Computed values

harmonic transition-state theory on RPBE//rev-vdW-DF2 predicts that Si2H6(a) → SiH3SiH2(a) + H(a) on the Mo(111) facet (remark: it probably has a faster way to split) has a log10 of the forward rate constant in s⁻¹ (200 °C) of 12.5, a log10 of the forward rate constant in s⁻¹ (300 °C) of 12.6, a log10 of the forward rate constant in s⁻¹ (400 °C) of 12.7, a log10 of the backward rate constant in s⁻¹ (300 °C, per site at unit coverages) of -1.8 and a log10 of the reaction probability per collision from the gas (300 °C) of 0.0.
harmonic transition-state theory on optB88-vdW//rev-vdW-DF2 predicts that CH2CH(a) → C2H2(a) + H(a) on the Ru(0001) facet (remark: the same calculation in rev-vdW-DF2 missed its lab check on barriers) has a log10 of the forward rate constant in s⁻¹ (200 °C) of 9.4, a log10 of the forward rate constant in s⁻¹ (300 °C) of 10.1, a log10 of the forward rate constant in s⁻¹ (400 °C) of 10.5 and a log10 of the backward rate constant in s⁻¹ (300 °C, per site at unit coverages) of 5.2.
harmonic transition-state theory on r²SCAN+rVV10//rev-vdW-DF2 gives Ir(CH2CHCH2)(CO)3* + O* → Ir(CH2CCH2)(CO)3* + OH* on Ir(211) (remark: the same calculation in rev-vdW-DF2 missed its lab check on barriers; the barrier may be far too high, as the path may not begin at the reactant's lowest pose; probably too high; only an estimate, as no saddle converged) a log10 of the forward rate constant in s⁻¹ (200 °C, per site at unit coverages) of 7.2, a log10 of the forward rate constant in s⁻¹ (300 °C, per site at unit coverages) of 8.4, a log10 of the forward rate constant in s⁻¹ (400 °C, per site at unit coverages) of 9.3 and a log10 of the backward rate constant in s⁻¹ (300 °C, per site at unit coverages) of 0.5.
harmonic transition-state theory on optB88-vdW//rev-vdW-DF2 gives the reaction Zn(C2H5)* + RhCl3* → Zn(C2H5)Cl* + RhCl2* on Rh(111) (remark: the same calculation in rev-vdW-DF2 missed its lab check on barriers; only an estimate, as no saddle converged; a reactant or product has no intact minimum) a log10 of the forward rate constant in s⁻¹ (200 °C, per site at unit coverages) of 12.2, a log10 of the forward rate constant in s⁻¹ (300 °C, per site at unit coverages) of 12.2 and a log10 of the forward rate constant in s⁻¹ (400 °C, per site at unit coverages) of 12.2.
harmonic transition-state theory on rev-vdW-DF2 gives the reaction NbH3Cp2* → NbH3(cyclo[CCHCHCHCH])(Cp)* + H* on Si-terminated NbSi2(10-12) (remark: this method missed its lab check on barriers; the barrier may be far too high, as the path may not begin at the reactant's lowest pose) a log10 of the forward rate constant in s⁻¹ (200 °C) of 11.1, a log10 of the forward rate constant in s⁻¹ (300 °C) of 11.4, a log10 of the forward rate constant in s⁻¹ (400 °C) of 11.6, a log10 of the backward rate constant in s⁻¹ (300 °C, per site at unit coverages) of 3.3 and a log10 of the reaction probability per collision from the gas (300 °C) of 0.0.